{"formula": "ScSeCl", "sg": "Pmmn", "xc": "r2SCAN+D4", "computed band gap [eV]": 1.71}